TiMo3N4 in P-3m1 by DFT-LDA → computed bandgap 0.0 eV
Hf₂Ta₂TiSe₁₀ in P3m1 by PBE+D3(BJ) → computed bandgap 0.0 eV
omega-phase Ti, +1% uniaxial strain along [11-20], other dimensions held by GGA-PBE → computed bandgap 0.0 eV; vs experiment: unstrained Ti (P63/mmc): band gap = 0 eV (a metal, no gap)
cubic Laves phase Be₂Ta by r²SCAN → computed bandgap 0.0 eV